the RPA on formation and cohesion (on r²SCAN's orbitals) gives rhombohedral strontium orthoarsenate in R-3m, no. 166 a cohesive energy E_coh from ACFDT-RPA of 4.91 eV atom⁻¹. r²SCAN+U gives orthorhombic SrTiO2 in Pmma, no. 51 a volume of 15.2 Å^3/atom.